{"compound": "trigonal KBaInF6", "space_group": "P-31c", "method": "r²SCAN with spin–orbit coupling", "valence-band spin splitting Δv [meV]": 0.00, "k-linear spin-splitting coefficient of the valence band [eV Å]": 0.00, "spin-orbit-induced spin splitting in the conduction band [meV]": 0.00, "spin-splitting strength α in the conduction band [eV Å]": 0.00}
{"compound": "monoclinic CaMgGe2S6", "space_group": "C2/c", "method": "r²SCAN with spin–orbit coupling", "valence-band spin splitting Δv [meV]": 0.00, "k-linear spin-splitting coefficient of the valence band [eV Å]": 0.00, "spin-orbit-induced spin splitting in the conduction band [meV]": 0.00, "spin-splitting strength α in the conduction band [eV Å]": 0.00}
{"compound": "NaTl2PaS4", "space_group": "P2/m", "method": "r²SCAN with spin–orbit coupling", "valence-band spin splitting Δv [meV]": 0.00, "k-linear spin-splitting coefficient of the valence band [eV Å]": 0.00, "spin-orbit-induced spin splitting in the conduction band [meV]": 0.00, "spin-splitting strength α in the conduction band [eV Å]": 0.00}
{"compound": "C4H9ClN2", "space_group": "C2/c", "method": "r²SCAN with spin–orbit coupling", "valence-band spin splitting Δv [meV]": 0.00, "k-linear spin-splitting coefficient of the valence band [eV Å]": 0.00, "spin-orbit-induced spin splitting in the conduction band [meV]": 0.00, "spin-splitting strength α in the conduction band [eV Å]": 0.00}